trigonal Ni<sub>2</sub>RuRh<sub>2</sub> in P-3m1, no. 164 was studied in r²SCAN, where its V/N equals 12.7 Å³/atom.
Within r2SCAN+rVV10, orthorhombic Cs<sub>3</sub>CrS<sub>3</sub> in Cmce, no. 64 is found to have a per-atom electron population of the occupied Cs(5p) states of 6.0, a VBM-referenced center of mass of the occupied Cs 5p partial DOS of -9.29 eV, a per-atom electron population of the occupied Cr(3d) states of 4.7, a VBM-referenced center of mass of the occupied Cr 3d partial DOS of -2.47 eV, a per-atom electron population of the occupied S(3p) states of 5.1 and a VBM-referenced center of mass of the occupied S 3p partial DOS of -2.61 eV.
BaAuP in P63/mmc was studied in r2SCAN+rVV10, where its stiffness coefficient c<sub>11</sub> equals 136 GPa, its stiffness coefficient c<sub>12</sub> equals 41.6 GPa, its stiffness coefficient c<sub>13</sub> equals 41.5 GPa, its stiffness coefficient c<sub>33</sub> equals 94.9 GPa and its stiffness coefficient c<sub>44</sub> equals 35.7 GPa.
Within r²SCAN, monoclinic PdSnSb in P2<sub>1</sub>/c, no. 14 is found to have a ΔE<sub>f</sub> of -0.35 eV/atom.